Simulation summary

Al$_{2}$Ni$_{2}$Sc in P4/nmm, (100) face, 5.7 Å thick / vdW-DF-cx / density of states within about 0.2 eV of the Fermi level: 0.778 states/eV per atom
IrLa$_{3}$Mg$_{3}$Pd$_{2}$ in P-62m, (10-10) face, 6.5 Å thick / r²SCAN / density of states within about 0.2 eV of the Fermi level: 0.689 states/eV per atom
Rh6Zn5B in Immm, (001) surface, 12.2 Å film / r2SCAN+SOC / density of states within about 0.2 eV of the Fermi level: 0.583 states/eV per atom
BiO$_{2}$Sc$_{2}$ in I4/mmm / r2SCAN+D3(BJ)-ATM / density of states within about 0.2 eV of the Fermi level: 0.109 states/eV per atom